Simulation summary

Calculations on AsAuKRb (P2$_{1}$/m) with BEEF-vdW yield a calculated electronic band gap of 1.1 eV.
Calculations on ordered Mg$_{0.4}$Cd$_{0.6}$Se (R$\bar{3}$m) with DD-r2SCANH yield a calculated electronic band gap of 1.5 eV.
With DFT-HSE06, we obtain for Al$_{2}$LaPt$_{3}$ (P6/mmm) (sheared by +4.5% between the [0001] and [11$\bar{2}$0] axes) a calculated electronic band gap of 0.0 eV.
With DFT-HSE06, we obtain for Ba2Ir2RhAuB4 (C222) a calculated electronic band gap of 0.0 eV.
Calculations on ordered Sc$_{0.5}$In$_{0.5}$N (R3m) (ε = +1.5% along [0001], all other strain components zero) with DFT-HSE06 yield a calculated electronic band gap of 2.1 eV.
With DFT-HSE06, we obtain for Ge$_{2}$Ir$_{3}$Ni$_{3}$Si (P$\bar{6}$2m) a calculated electronic band gap of 0.0 eV.
Calculations on LuScIn4S8 (C2/m) (-3% biaxial strain in the (010) plane) with DFT-PBEsol yield a calculated electronic band gap of 0.0 eV.
With DD-RSH-CAM, we obtain for Cl$_{6}$In$_{2}$MgPb (R3) a calculated electronic band gap of 4.9 eV.
With mBJ, we obtain for AlC$_{2}$KO$_{6}$ (R$\bar{3}$) a calculated electronic band gap of 7.1 eV.
With DD-RSH-CAM, we obtain for RbSbSr (P4/nmm) a calculated electronic band gap of 2.0 eV.
Calculations on Br$_{2}$O$_{2}$Sr$_{2}$Zn (C2/m) (fixed Sr$_{2}$ZnO$_{2}$I$_{2}$ cell) with DFT-HSE06 yield a calculated electronic band gap of 4.7 eV.
With HSE12s, we obtain for Nb$_{4}$TaW (Cmmm) a calculated electronic band gap of 0.0 eV.